Simulation summary

formula, symmetry, case, theory, result, measured
full-Heusler ScCo2Sn, -, -, r2SCAN, metric chroma (C*) 1; L* 73.6; colour coordinate a* -1; CIELAB yellow-blue coordinate b* 1; minimum plasma energy over polarizations 1.26 eV; intermediate-to-maximum principal plasma frequency ratio 1, -
cubic SrTiO3, -, -, r2SCAN+rVV10, bulk modulus B 194 GPa, "bulk modulus 176 GPa (tausonite, powder, isothermal, static compression)"
La4P3Br, Cmmm, -, r2SCAN, bulk modulus B 70 GPa, -
Sr4V4O11, C2/m, (010) surface, r2SCAN, surface formation energy 1.04 J/m^2, -